Relaxed structures from a DFT study of these cases:
- the step along [1-10] on the (110) surface of Ir (Fm-3m); unreconstructed, one layer high
- the step along [1-12] on the (110) surface of Ir (Fm-3m); unreconstructed, one layer high
- the step along [001] on the (110) surface of Ir (Fm-3m); unreconstructed, one layer high

They can include metastable forms, forms that only their symmetry keeps from distorting, and reference structures, such as a clean host or a free molecule. Many lattices were held, and may come from another functional.

A slab (20 Ir atoms), relaxed in PBEsol:
20
Lattice="2.712 0 0 1.356 5.9107 0 0 0 28.7" pbc="T T F"
Ir 1.356 5.853 6.148
Ir 2.712 3.758 6.942
Ir 1.356 1.6 7.689
Ir 1.356 5.288 8.672
Ir 2.712 3.085 9.534
Ir 1.356 0.929 10.388
Ir 1.356 4.674 11.264
Ir 2.712 2.502 12.149
Ir 1.356 0.311 13.028
Ir 1.356 4.044 13.921
Ir 2.712 1.866 14.779
Ir 2.712 5.599 15.672
Ir 1.356 3.409 16.551
Ir 2.712 1.237 17.436
Ir 2.712 4.981 18.312
Ir 1.356 2.826 19.166
Ir 2.712 0.623 20.028
Ir 2.712 4.311 21.011
Ir 1.356 2.153 21.758
Ir 2.712 0.058 22.552

A slab (6 Ir atoms), relaxed in PBEsol:
6
Lattice="2.712 0 0 0 3.8354 0 0 0 18.8" pbc="T T F"
Ir 0 0 6.152
Ir 1.356 1.918 7.347
Ir 0 0 8.737
Ir 1.356 1.918 10.063
Ir 0 0 11.453
Ir 1.356 1.918 12.648

A slab (7 Ir atoms), relaxed in PBEsol:
7
Lattice="2.712 0 0 0 3.8354 0 0 0 20.1" pbc="T T F"
Ir 0 0 6.117
Ir 1.356 1.918 7.291
Ir 0 0 8.733
Ir 1.356 1.918 10.05
Ir 0 0 11.367
Ir 1.356 1.918 12.809
Ir 0 0 13.983

A slab (8 Ir atoms), relaxed in PBEsol:
8
Lattice="2.712 0 0 0 3.8354 0 0 0 21.5" pbc="T T F"
Ir 0 0 6.147
Ir 1.356 1.918 7.312
Ir 0 0 8.744
Ir 1.356 1.918 10.099
Ir 0 0 11.401
Ir 1.356 1.918 12.756
Ir 0 0 14.188
Ir 1.356 1.918 15.353

A slab (9 Ir atoms), relaxed in PBEsol:
9
Lattice="2.712 0 0 0 3.8354 0 0 0 22.8" pbc="T T F"
Ir 0 0 6.108
Ir 1.356 1.918 7.298
Ir 0 0 8.71
Ir 1.356 1.918 10.061
Ir 0 0 11.4
Ir 1.356 1.918 12.739
Ir 0 0 14.09
Ir 1.356 1.918 15.502
Ir 0 0 16.692

A slab (10 Ir atoms), relaxed in PBEsol:
10
Lattice="2.712 0 0 0 3.8354 0 0 0 24.2" pbc="T T F"
Ir 0 0 6.132
Ir 1.356 1.918 7.3
Ir 0 0 8.742
Ir 1.356 1.918 10.077
Ir 0 0 11.406
Ir 1.356 1.918 12.794
Ir 0 0 14.123
Ir 1.356 1.918 15.458
Ir 0 0 16.9
Ir 1.356 1.918 18.068

A slab (11 Ir atoms), relaxed in PBEsol:
11
Lattice="2.712 0 0 0 3.8354 0 0 0 25.6" pbc="T T F"
Ir 0 0 6.162
Ir 1.356 1.918 7.33
Ir 0 0 8.756
Ir 1.356 1.918 10.11
Ir 0 0 11.424
Ir 1.356 1.918 12.8
Ir 0 0 14.176
Ir 1.356 1.918 15.49
Ir 0 0 16.844
Ir 1.356 1.918 18.27
Ir 0 0 19.438

A slab (12 Ir atoms), relaxed in PBEsol:
12
Lattice="2.712 0 0 0 3.8354 0 0 0 26.9" pbc="T T F"
Ir 0 0 6.13
Ir 1.356 1.918 7.305
Ir 0 0 8.731
Ir 1.356 1.918 10.07
Ir 0 0 11.407
Ir 1.356 1.918 12.765
Ir 0 0 14.135
Ir 1.356 1.918 15.493
Ir 0 0 16.83
Ir 1.356 1.918 18.169
Ir 0 0 19.595
Ir 1.356 1.918 20.77

A slab (13 Ir atoms), relaxed in PBEsol:
13
Lattice="2.712 0 0 0 3.8354 0 0 0 28.3" pbc="T T F"
Ir 0 0 6.155
Ir 1.356 1.918 7.324
Ir 0 0 8.757
Ir 1.356 1.918 10.097
Ir 0 0 11.419
Ir 1.356 1.918 12.8
Ir 0 0 14.15
Ir 1.356 1.918 15.5
Ir 0 0 16.881
Ir 1.356 1.918 18.203
Ir 0 0 19.543
Ir 1.356 1.918 20.976
Ir 0 0 22.145

A slab (14 Ir atoms), relaxed in PBEsol:
14
Lattice="2.712 0 0 0 3.8354 0 0 0 29.6" pbc="T T F"
Ir 0 0 6.129
Ir 1.356 1.918 7.303
Ir 0 0 8.726
Ir 1.356 1.918 10.073
Ir 0 0 11.394
Ir 1.356 1.918 12.761
Ir 0 0 14.133
Ir 1.356 1.918 15.467
Ir 0 0 16.839
Ir 1.356 1.918 18.206
Ir 0 0 19.527
Ir 1.356 1.918 20.874
Ir 0 0 22.297
Ir 1.356 1.918 23.471

A slab (15 Ir atoms), relaxed in PBEsol:
15
Lattice="2.712 0 0 0 3.8354 0 0 0 31" pbc="T T F"
Ir 0 0 6.148
Ir 1.356 1.918 7.321
Ir 0 0 8.75
Ir 1.356 1.918 10.091
Ir 0 0 11.42
Ir 1.356 1.918 12.786
Ir 0 0 14.145
Ir 1.356 1.918 15.5
Ir 0 0 16.855
Ir 1.356 1.918 18.214
Ir 0 0 19.58
Ir 1.356 1.918 20.909
Ir 0 0 22.25
Ir 1.356 1.918 23.679
Ir 0 0 24.852

A slab (16 Ir atoms), relaxed in PBEsol:
16
Lattice="2.712 0 0 0 3.8354 0 0 0 32.3" pbc="T T F"
Ir 0 0 6.122
Ir 1.356 1.918 7.293
Ir 0 0 8.723
Ir 1.356 1.918 10.067
Ir 0 0 11.388
Ir 1.356 1.918 12.763
Ir 0 0 14.12
Ir 1.356 1.918 15.461
Ir 0 0 16.839
Ir 1.356 1.918 18.18
Ir 0 0 19.537
Ir 1.356 1.918 20.912
Ir 0 0 22.233
Ir 1.356 1.918 23.577
Ir 0 0 25.007
Ir 1.356 1.918 26.178

A slab (17 Ir atoms), relaxed in PBEsol:
17
Lattice="2.712 0 0 0 3.8354 0 0 0 33.7" pbc="T T F"
Ir 0 0 6.146
Ir 1.356 1.918 7.318
Ir 0 0 8.745
Ir 1.356 1.918 10.089
Ir 0 0 11.414
Ir 1.356 1.918 12.782
Ir 0 0 14.146
Ir 1.356 1.918 15.486
Ir 0 0 16.85
Ir 1.356 1.918 18.214
Ir 0 0 19.554
Ir 1.356 1.918 20.918
Ir 0 0 22.286
Ir 1.356 1.918 23.611
Ir 0 0 24.955
Ir 1.356 1.918 26.382
Ir 0 0 27.554

A slab (18 Ir atoms), relaxed in PBEsol:
18
Lattice="2.712 0 0 0 3.8354 0 0 0 35.1" pbc="T T F"
Ir 0 0 6.166
Ir 1.356 1.918 7.337
Ir 0 0 8.767
Ir 1.356 1.918 10.109
Ir 0 0 11.435
Ir 1.356 1.918 12.806
Ir 0 0 14.164
Ir 1.356 1.918 15.512
Ir 0 0 16.875
Ir 1.356 1.918 18.225
Ir 0 0 19.588
Ir 1.356 1.918 20.936
Ir 0 0 22.294
Ir 1.356 1.918 23.665
Ir 0 0 24.991
Ir 1.356 1.918 26.333
Ir 0 0 27.763
Ir 1.356 1.918 28.934

A slab (19 Ir atoms), relaxed in PBEsol:
19
Lattice="2.712 0 0 0 3.8354 0 0 0 36.4" pbc="T T F"
Ir 0 0 6.14
Ir 1.356 1.918 7.312
Ir 0 0 8.74
Ir 1.356 1.918 10.085
Ir 0 0 11.407
Ir 1.356 1.918 12.78
Ir 0 0 14.141
Ir 1.356 1.918 15.481
Ir 0 0 16.852
Ir 1.356 1.918 18.2
Ir 0 0 19.548
Ir 1.356 1.918 20.919
Ir 0 0 22.259
Ir 1.356 1.918 23.62
Ir 0 0 24.993
Ir 1.356 1.918 26.315
Ir 0 0 27.66
Ir 1.356 1.918 29.088
Ir 0 0 30.26

A slab (33 Ir atoms), relaxed in PBEsol:
33
Lattice="2.712 0 0 1.356 9.6839 0 0 0 29.2" pbc="T T F"
Ir 1.356 6.974 6.168
Ir 2.712 1.124 6.681
Ir 2.712 4.963 7.147
Ir 2.712 8.749 7.576
Ir 1.356 2.876 8.09
Ir 1.356 6.655 8.738
Ir 2.712 0.748 9.257
Ir 2.712 4.531 9.791
Ir 2.712 8.346 10.317
Ir 1.356 2.474 10.842
Ir 1.356 6.275 11.371
Ir 2.712 0.394 11.894
Ir 2.712 4.19 12.445
Ir 2.712 7.977 12.994
Ir 1.356 2.086 13.53
Ir 1.356 5.884 14.072
Ir 0 0 14.6
Ir 2.712 3.8 15.128
Ir 2.712 7.598 15.67
Ir 1.356 1.707 16.206
Ir 1.356 5.494 16.755
Ir 1.356 9.29 17.306
Ir 2.712 3.409 17.829
Ir 2.712 7.21 18.358
Ir 1.356 1.338 18.883
Ir 1.356 5.153 19.409
Ir 1.356 8.936 19.943
Ir 2.712 3.029 20.462
Ir 2.712 6.808 21.11
Ir 1.356 0.935 21.624
Ir 1.356 4.721 22.053
Ir 1.356 8.559 22.519
Ir 2.712 2.71 23.032

A slab (24 Ir atoms), relaxed in PBEsol:
24
Lattice="2.712 0 0 1.356 9.6839 0 0 0 24.4" pbc="T T F"
Ir 1.356 4.695 6.176
Ir 1.356 8.534 6.692
Ir 2.712 2.692 7.158
Ir 2.712 6.468 7.58
Ir 1.356 0.599 8.109
Ir 1.356 4.373 8.76
Ir 1.356 8.153 9.268
Ir 2.712 2.253 9.803
Ir 2.712 6.069 10.323
Ir 1.356 0.193 10.86
Ir 1.356 3.993 11.391
Ir 1.356 7.789 11.918
Ir 2.712 1.895 12.482
Ir 2.712 5.691 13.009
Ir 2.712 9.491 13.54
Ir 1.356 3.615 14.077
Ir 1.356 7.431 14.597
Ir 2.712 1.531 15.132
Ir 2.712 5.311 15.64
Ir 2.712 9.085 16.291
Ir 1.356 3.216 16.82
Ir 1.356 6.992 17.242
Ir 2.712 1.15 17.708
Ir 2.712 4.989 18.224

A slab (46 Ir atoms), relaxed in PBEsol:
46
Lattice="2.712 0 0 1.356 13.4922 0 0 0 29.3" pbc="T T F"
Ir 1.356 8.539 6.144
Ir 1.356 12.389 6.505
Ir 2.712 2.716 6.889
Ir 2.712 6.569 7.204
Ir 2.712 10.368 7.468
Ir 1.356 0.69 7.855
Ir 1.356 4.523 8.221
Ir 1.356 8.324 8.722
Ir 1.356 12.128 9.094
Ir 2.712 2.441 9.474
Ir 2.712 6.241 9.857
Ir 2.712 10.073 10.232
Ir 1.356 0.408 10.62
Ir 1.356 4.23 10.992
Ir 1.356 8.045 11.371
Ir 1.356 11.866 11.742
Ir 2.712 2.188 12.122
Ir 2.712 6.007 12.524
Ir 2.712 9.815 12.922
Ir 1.356 0.136 13.309
Ir 1.356 3.946 13.688
Ir 1.356 7.764 14.082
Ir 1.356 11.584 14.458
Ir 2.712 1.908 14.842
Ir 2.712 5.729 15.218
Ir 2.712 9.546 15.612
Ir 2.712 13.356 15.991
Ir 1.356 3.677 16.378
Ir 1.356 7.486 16.776
Ir 1.356 11.304 17.178
Ir 2.712 1.626 17.558
Ir 2.712 5.447 17.929
Ir 2.712 9.262 18.308
Ir 2.712 13.084 18.68
Ir 1.356 3.419 19.068
Ir 1.356 7.251 19.443
Ir 1.356 11.051 19.826
Ir 2.712 1.364 20.206
Ir 2.712 5.168 20.578
Ir 2.712 8.969 21.079
Ir 2.712 12.802 21.445
Ir 1.356 3.125 21.832
Ir 1.356 6.924 22.096
Ir 1.356 10.776 22.411
Ir 2.712 1.103 22.795
Ir 2.712 4.953 23.156

A slab (34 Ir atoms), relaxed in PBEsol:
34
Lattice="2.712 0 0 1.356 13.4922 0 0 0 24.7" pbc="T T F"
Ir 1.356 4.448 6.148
Ir 1.356 8.305 6.511
Ir 1.356 12.126 6.894
Ir 2.712 2.485 7.207
Ir 2.712 6.278 7.466
Ir 2.712 10.096 7.861
Ir 1.356 0.435 8.248
Ir 1.356 4.235 8.74
Ir 1.356 8.033 9.107
Ir 1.356 11.844 9.482
Ir 2.712 2.154 9.863
Ir 2.712 5.983 10.238
Ir 2.712 9.814 10.62
Ir 1.356 0.144 11.01
Ir 1.356 3.953 11.388
Ir 1.356 7.774 11.761
Ir 1.356 11.581 12.14
Ir 2.712 1.911 12.56
Ir 2.712 5.719 12.939
Ir 2.712 9.54 13.312
Ir 2.712 13.348 13.69
Ir 1.356 3.679 14.08
Ir 1.356 7.509 14.462
Ir 1.356 11.338 14.837
Ir 2.712 1.648 15.218
Ir 2.712 5.459 15.593
Ir 2.712 9.257 15.96
Ir 2.712 13.058 16.452
Ir 1.356 3.397 16.839
Ir 1.356 7.214 17.234
Ir 1.356 11.007 17.493
Ir 2.712 1.367 17.806
Ir 2.712 5.187 18.189
Ir 2.712 9.044 18.552

A slab (27 Ir atoms), relaxed in PBEsol:
27
Lattice="4.6974 0 0 0.7829 4.6317 0 0 0 28.9" pbc="T T F"
Ir 3.189 0.283 6.231
Ir 4.677 2.398 6.766
Ir 1.597 4.488 7.268
Ir 2.328 2.01 7.946
Ir 3.9 4.083 8.646
Ir 4.697 1.56 9.285
Ir 1.562 3.692 9.927
Ir 2.341 1.176 10.564
Ir 3.918 3.295 11.192
Ir 4.691 0.801 11.854
Ir 1.563 2.916 12.503
Ir 2.351 0.394 13.149
Ir 3.913 2.514 13.815
Ir 0 0 14.45
Ir 1.568 2.118 15.085
Ir 3.129 4.237 15.751
Ir 3.918 1.716 16.397
Ir 0.79 3.831 17.046
Ir 1.562 1.337 17.708
Ir 3.139 3.455 18.336
Ir 3.918 0.94 18.973
Ir 0.783 3.072 19.615
Ir 1.58 0.548 20.254
Ir 3.152 2.622 20.954
Ir 3.883 0.144 21.632
Ir 0.803 2.234 22.134
Ir 2.291 4.348 22.669

A slab (19 Ir atoms), relaxed in PBEsol:
19
Lattice="4.6974 0 0 0.7829 4.6317 0 0 0 23.7" pbc="T T F"
Ir 3.976 4.131 6.216
Ir 4.684 1.611 6.758
Ir 1.6 3.705 7.248
Ir 2.336 1.217 7.943
Ir 3.906 3.295 8.639
Ir 4.7 0.77 9.279
Ir 1.566 2.9 9.907
Ir 2.342 0.384 10.566
Ir 3.923 2.498 11.185
Ir 0 0 11.85
Ir 1.557 2.133 12.515
Ir 3.138 4.248 13.134
Ir 3.914 1.732 13.793
Ir 0.78 3.861 14.421
Ir 1.575 1.337 15.061
Ir 3.145 3.415 15.757
Ir 3.88 0.926 16.452
Ir 0.796 3.02 16.942
Ir 1.505 0.501 17.484

A slab (40 Ir atoms), relaxed in PBEsol:
40
Lattice="4.6974 0 0 2.3487 6.7801 0 0 0 29.3" pbc="T T F"
Ir 4.768 5.182 6.218
Ir 3.919 0.516 6.601
Ir 5.448 2.741 6.993
Ir 2.39 4.873 7.308
Ir 1.555 0.33 7.741
Ir 3.111 2.454 8.18
Ir 4.685 4.592 8.708
Ir 6.262 6.76 9.143
Ir 0.775 2.153 9.585
Ir 2.347 4.321 10.019
Ir 3.909 6.503 10.444
Ir 3.129 1.889 10.881
Ir 4.698 4.069 11.324
Ir 6.259 6.243 11.759
Ir 0.779 1.634 12.207
Ir 2.344 3.8 12.651
Ir 3.913 5.967 13.1
Ir 3.132 1.357 13.543
Ir 4.696 3.525 14
Ir 6.262 5.696 14.433
Ir 0.784 1.084 14.867
Ir 2.35 3.255 15.3
Ir 3.914 5.423 15.757
Ir 3.133 0.813 16.2
Ir 4.702 2.98 16.649
Ir 6.268 5.146 17.093
Ir 0.787 0.537 17.541
Ir 2.348 2.711 17.976
Ir 3.917 4.892 18.419
Ir 3.137 0.278 18.856
Ir 4.699 2.459 19.281
Ir 6.271 4.628 19.715
Ir 0.784 0.02 20.157
Ir 2.361 2.188 20.592
Ir 3.935 4.326 21.12
Ir 5.491 6.45 21.559
Ir 4.656 1.907 21.992
Ir 1.598 4.039 22.307
Ir 3.127 6.264 22.699
Ir 2.278 1.598 23.082

A slab (29 Ir atoms), relaxed in PBEsol:
29
Lattice="4.6974 0 0 2.3487 6.7801 0 0 0 24.4" pbc="T T F"
Ir 3.987 3.56 6.201
Ir 5.487 5.677 6.581
Ir 4.667 1.123 6.974
Ir 1.61 3.257 7.29
Ir 3.125 5.491 7.72
Ir 2.331 0.83 8.174
Ir 3.907 2.967 8.699
Ir 5.487 5.133 9.132
Ir 4.694 0.526 9.572
Ir 1.568 2.693 10.003
Ir 3.127 4.876 10.42
Ir 2.349 0.259 10.871
Ir 3.917 2.439 11.315
Ir 5.481 4.614 11.75
Ir 0 0 12.2
Ir 1.565 2.166 12.65
Ir 3.129 4.341 13.085
Ir 4.697 6.521 13.529
Ir 3.919 1.904 13.98
Ir 5.478 4.087 14.397
Ir 2.352 6.254 14.828
Ir 1.56 1.647 15.268
Ir 3.139 3.814 15.701
Ir 4.715 5.95 16.226
Ir 3.921 1.29 16.68
Ir 5.436 3.523 17.11
Ir 2.379 5.657 17.426
Ir 1.559 1.103 17.819
Ir 3.059 3.221 18.199

A slab (66 Ir atoms), relaxed in PBEsol:
66
Lattice="4.6974 0 0 0.7829 11.1546 0 0 0 29.5" pbc="T T F"
Ir 1.641 6.69 6.205
Ir 3.151 8.823 6.425
Ir 4.699 11.036 6.686
Ir 0.778 2.095 6.947
Ir 2.316 4.325 7.167
Ir 3.957 6.461 7.325
Ir 0.79 8.721 7.595
Ir 2.354 10.905 7.839
Ir 3.121 1.952 8.089
Ir 4.672 4.125 8.378
Ir 1.55 6.314 8.731
Ir 3.136 8.511 9.002
Ir 4.698 10.705 9.271
Ir 0.779 1.743 9.527
Ir 2.343 3.939 9.796
Ir 3.911 6.14 10.065
Ir 0.783 8.342 10.328
Ir 2.353 10.539 10.588
Ir 3.127 1.599 10.852
Ir 4.69 3.792 11.12
Ir 1.566 5.994 11.38
Ir 3.133 8.197 11.649
Ir 4.7 10.394 11.911
Ir 0.78 1.433 12.17
Ir 2.341 3.637 12.448
Ir 3.91 5.833 12.727
Ir 0.785 8.022 13.009
Ir 2.348 10.222 13.277
Ir 3.129 1.262 13.543
Ir 4.695 3.458 13.81
Ir 1.564 5.657 14.093
Ir 3.133 7.855 14.357
Ir 4.698 10.054 14.619
Ir 0.782 1.1 14.881
Ir 2.347 3.299 15.143
Ir 3.916 5.497 15.407
Ir 0.785 7.696 15.69
Ir 2.352 9.893 15.957
Ir 3.133 0.933 16.223
Ir 4.695 3.133 16.491
Ir 1.571 5.322 16.773
Ir 3.139 7.517 17.052
Ir 4.701 9.721 17.33
Ir 0.78 0.76 17.589
Ir 2.348 2.958 17.851
Ir 3.914 5.161 18.12
Ir 0.79 7.362 18.38
Ir 2.353 9.555 18.648
Ir 3.127 0.615 18.912
Ir 4.697 2.813 19.172
Ir 1.569 5.015 19.435
Ir 3.138 7.215 19.704
Ir 4.701 9.411 19.973
Ir 0.782 0.45 20.229
Ir 2.344 2.644 20.498
Ir 3.93 4.841 20.769
Ir 0.808 7.03 21.122
Ir 2.359 9.203 21.411
Ir 3.126 0.25 21.661
Ir 4.69 2.434 21.905
Ir 1.523 4.693 22.175
Ir 3.164 6.83 22.333
Ir 4.703 9.06 22.553
Ir 0.781 0.119 22.814
Ir 2.329 2.332 23.075
Ir 3.839 4.465 23.295

A slab (48 Ir atoms), relaxed in PBEsol:
48
Lattice="4.6974 0 0 0.7829 11.1546 0 0 0 24.7" pbc="T T F"
Ir 4.777 4.161 6.224
Ir 1.591 6.298 6.438
Ir 3.137 8.512 6.699
Ir 4.697 10.729 6.963
Ir 0.754 1.803 7.186
Ir 2.397 3.938 7.331
Ir 3.929 6.198 7.608
Ir 0.792 8.382 7.846
Ir 2.344 10.579 8.122
Ir 3.111 1.601 8.41
Ir 4.683 3.786 8.762
Ir 1.573 5.979 9.022
Ir 3.133 8.176 9.291
Ir 4.698 10.371 9.547
Ir 0.781 1.41 9.818
Ir 2.347 3.613 10.082
Ir 3.915 5.816 10.343
Ir 0.79 8.011 10.592
Ir 2.347 10.224 10.877
Ir 3.129 1.264 11.144
Ir 4.7 3.464 11.405
Ir 1.567 5.669 11.668
Ir 3.141 7.86 11.934
Ir 4.702 10.051 12.204
Ir 0.779 1.103 12.496
Ir 2.34 3.294 12.766
Ir 3.914 5.486 13.032
Ir 0.78 7.691 13.295
Ir 2.352 9.891 13.556
Ir 3.134 0.931 13.823
Ir 4.69 3.143 14.108
Ir 1.565 5.339 14.357
Ir 3.133 7.542 14.618
Ir 4.699 9.745 14.882
Ir 0.782 0.784 15.153
Ir 2.347 2.978 15.409
Ir 3.907 5.176 15.678
Ir 0.798 7.368 15.938
Ir 2.369 9.554 16.29
Ir 3.136 0.575 16.578
Ir 4.688 2.773 16.854
Ir 1.552 4.956 17.092
Ir 3.083 7.217 17.369
Ir 4.727 9.351 17.514
Ir 0.783 0.425 17.737
Ir 2.343 2.643 18.001
Ir 3.89 4.856 18.262
Ir 0.703 6.994 18.476

A slab (80 Ir atoms), relaxed in PBEsol:
80
Lattice="4.6974 0 0 2.3487 13.3552 0 0 0 29.8" pbc="T T F"
Ir 1.642 6.515 6.22
Ir 3.153 8.649 6.397
Ir 4.699 10.861 6.611
Ir 6.266 13.084 6.833
Ir 0.77 1.923 7.051
Ir 2.316 4.171 7.232
Ir 3.959 6.306 7.34
Ir 5.491 8.571 7.578
Ir 2.353 10.755 7.765
Ir 3.915 12.953 7.992
Ir 3.116 1.822 8.2
Ir 4.673 3.99 8.444
Ir 1.55 6.19 8.754
Ir 3.139 8.392 8.979
Ir 4.698 10.599 9.198
Ir 6.262 12.792 9.42
Ir 0.778 1.634 9.636
Ir 2.34 3.836 9.866
Ir 3.912 6.038 10.086
Ir 5.482 8.247 10.311
Ir 2.353 10.452 10.525
Ir 3.917 12.665 10.755
Ir 3.127 1.515 10.969
Ir 4.69 3.716 11.195
Ir 1.569 5.92 11.411
Ir 3.135 8.13 11.632
Ir 4.701 10.335 11.85
Ir 6.266 12.533 12.07
Ir 0.778 1.383 12.291
Ir 2.342 3.586 12.524
Ir 3.91 5.788 12.758
Ir 5.482 7.988 12.988
Ir 2.351 10.189 13.219
Ir 3.914 12.391 13.444
Ir 3.128 1.237 13.666
Ir 4.694 3.438 13.89
Ir 1.563 5.64 14.127
Ir 3.132 7.843 14.347
Ir 4.7 10.048 14.569
Ir 6.265 12.253 14.791
Ir 0.781 1.102 15.009
Ir 2.346 3.307 15.231
Ir 3.914 5.512 15.453
Ir 5.483 7.715 15.673
Ir 2.352 9.918 15.91
Ir 3.918 12.118 16.134
Ir 3.132 0.964 16.356
Ir 4.695 3.167 16.581
Ir 1.564 5.367 16.812
Ir 3.136 7.567 17.042
Ir 4.704 9.769 17.276
Ir 6.268 11.973 17.509
Ir 0.78 0.822 17.73
Ir 2.345 3.021 17.95
Ir 3.911 5.225 18.168
Ir 5.477 7.435 18.389
Ir 2.356 9.639 18.605
Ir 3.919 11.84 18.831
Ir 3.129 0.69 19.045
Ir 4.693 2.903 19.275
Ir 1.564 5.109 19.489
Ir 3.134 7.317 19.714
Ir 4.706 9.52 19.934
Ir 6.268 11.721 20.164
Ir 0.784 0.563 20.38
Ir 2.348 2.756 20.602
Ir 3.907 4.963 20.821
Ir 5.496 7.165 21.046
Ir 2.373 9.366 21.356
Ir 3.931 11.533 21.6
Ir 3.131 0.402 21.808
Ir 4.693 2.6 22.035
Ir 1.556 4.784 22.222
Ir 3.087 7.049 22.46
Ir 4.73 9.185 22.568
Ir 6.276 11.432 22.749
Ir 0.78 0.271 22.967
Ir 2.347 2.494 23.189
Ir 3.893 4.707 23.403
Ir 5.404 6.84 23.58

A slab (58 Ir atoms), relaxed in PBEsol:
58
Lattice="4.6974 0 0 2.3487 13.3552 0 0 0 24.8" pbc="T T F"
Ir 4.778 4.033 6.19
Ir 1.592 6.173 6.363
Ir 3.136 8.386 6.574
Ir 4.705 10.613 6.801
Ir 6.254 12.805 7.021
Ir 0.753 1.699 7.203
Ir 2.398 3.83 7.303
Ir 3.931 6.095 7.535
Ir 5.488 8.278 7.735
Ir 2.355 10.478 7.956
Ir 3.903 12.7 8.189
Ir 3.112 1.516 8.43
Ir 4.682 3.711 8.738
Ir 1.576 5.91 8.955
Ir 3.135 8.118 9.169
Ir 4.702 10.31 9.392
Ir 6.264 12.511 9.611
Ir 0.779 1.359 9.844
Ir 2.348 3.563 10.062
Ir 3.916 5.77 10.279
Ir 5.486 7.973 10.494
Ir 2.355 10.187 10.714
Ir 3.912 12.394 10.948
Ir 3.13 1.239 11.172
Ir 4.701 3.443 11.39
Ir 1.568 5.652 11.607
Ir 3.134 7.855 11.823
Ir 4.706 10.049 12.043
Ir 6.264 12.252 12.278
Ir 0.782 1.103 12.522
Ir 2.34 3.307 12.757
Ir 3.912 5.5 12.977
Ir 5.478 7.704 13.193
Ir 2.345 9.912 13.41
Ir 3.916 12.117 13.628
Ir 3.134 0.961 13.852
Ir 4.691 3.168 14.086
Ir 1.561 5.382 14.306
Ir 3.13 7.585 14.521
Ir 4.698 9.792 14.738
Ir 6.267 11.996 14.956
Ir 0.782 0.844 15.189
Ir 2.344 3.045 15.408
Ir 3.911 5.237 15.631
Ir 5.471 7.445 15.845
Ir 2.365 9.644 16.062
Ir 3.934 11.839 16.37
Ir 3.143 0.655 16.611
Ir 4.691 2.877 16.844
Ir 1.558 5.077 17.065
Ir 3.115 7.261 17.265
Ir 4.648 9.525 17.497
Ir 6.293 11.657 17.597
Ir 0.792 0.55 17.779
Ir 2.341 2.742 17.999
Ir 3.91 4.97 18.226
Ir 5.454 7.182 18.437
Ir 2.268 9.322 18.61

A slab (20 Ir atoms), relaxed in PBEsol:
20
Lattice="3.8354 0 0 1.9177 4.2881 0 0 0 28.3" pbc="T T F"
Ir 3.835 1.29 6.18
Ir 3.835 3.866 6.912
Ir 1.918 2.172 7.676
Ir 3.835 0.401 8.596
Ir 3.835 2.978 9.46
Ir 1.918 1.281 10.282
Ir 1.918 3.86 11.148
Ir 3.835 2.151 12.008
Ir 1.918 0.431 12.858
Ir 1.918 3 13.732
Ir 3.835 1.288 14.568
Ir 3.835 3.857 15.442
Ir 1.918 2.137 16.292
Ir 3.835 0.428 17.152
Ir 3.835 3.007 18.018
Ir 1.918 1.31 18.84
Ir 1.918 3.887 19.704
Ir 3.835 2.116 20.624
Ir 1.918 0.422 21.388
Ir 1.918 2.998 22.12

A slab (14 Ir atoms), relaxed in PBEsol:
14
Lattice="3.8354 0 0 1.9177 4.2881 0 0 0 23.1" pbc="T T F"
Ir 3.835 0.436 6.147
Ir 3.835 3.011 6.881
Ir 1.918 1.312 7.651
Ir 1.918 3.83 8.572
Ir 3.835 2.12 9.422
Ir 1.918 0.419 10.263
Ir 1.918 2.997 11.119
Ir 3.835 1.292 11.981
Ir 3.835 3.869 12.837
Ir 1.918 2.168 13.678
Ir 3.835 0.458 14.528
Ir 3.835 2.976 15.449
Ir 1.918 1.277 16.219
Ir 1.918 3.853 16.953

A slab (33 Ir atoms), relaxed in PBEsol:
33
Lattice="3.8354 0 0 1.9177 6.9144 0 0 0 29" pbc="T T F"
Ir 1.918 5.883 6.167
Ir 3.835 1.585 6.668
Ir 3.835 4.262 7.101
Ir 1.918 0.036 7.541
Ir 1.918 2.678 8.08
Ir 1.918 5.297 8.666
Ir 3.835 1.04 9.219
Ir 3.835 3.695 9.739
Ir 3.835 6.366 10.254
Ir 1.918 2.128 10.772
Ir 1.918 4.791 11.303
Ir 3.835 0.54 11.829
Ir 3.835 3.196 12.37
Ir 3.835 5.852 12.906
Ir 1.918 1.594 13.437
Ir 1.918 4.253 13.982
Ir 0 0 14.5
Ir 3.835 2.661 15.018
Ir 3.835 5.32 15.563
Ir 1.918 1.062 16.094
Ir 1.918 3.718 16.63
Ir 1.918 6.375 17.171
Ir 3.835 2.123 17.697
Ir 3.835 4.787 18.228
Ir 1.918 0.549 18.746
Ir 1.918 3.22 19.261
Ir 1.918 5.875 19.781
Ir 3.835 1.617 20.334
Ir 3.835 4.236 20.92
Ir 3.835 6.879 21.459
Ir 1.918 2.652 21.899
Ir 1.918 5.33 22.332
Ir 3.835 1.032 22.833

A slab (24 Ir atoms), relaxed in PBEsol:
24
Lattice="3.8354 0 0 1.9177 6.9144 0 0 0 24.2" pbc="T T F"
Ir 1.918 4.022 6.154
Ir 1.918 6.64 6.654
Ir 3.835 2.405 7.084
Ir 3.835 5.092 7.523
Ir 1.918 0.816 8.077
Ir 1.918 3.431 8.661
Ir 1.918 6.093 9.214
Ir 3.835 1.834 9.726
Ir 3.835 4.503 10.235
Ir 1.918 0.265 10.77
Ir 1.918 2.931 11.301
Ir 1.918 5.588 11.828
Ir 3.835 1.326 12.372
Ir 3.835 3.984 12.899
Ir 3.835 6.65 13.43
Ir 1.918 2.411 13.965
Ir 1.918 5.08 14.474
Ir 3.835 0.822 14.986
Ir 3.835 3.484 15.539
Ir 3.835 6.098 16.123
Ir 1.918 1.822 16.677
Ir 1.918 4.509 17.116
Ir 3.835 0.275 17.546
Ir 3.835 2.893 18.046
